compound & space group & system & theory & result \\
\hline
Cd3Mg3S4Se2 & P3m1 & - & PBEsol & CBM effective mass 0.17 m_e \\
rhombohedral KNbO3 & R3m & +2.25% shear strain between [11-20] and [1-100] & LDA & strain energy 1.737 meV/atom; shear stress τ 2.038 GPa \\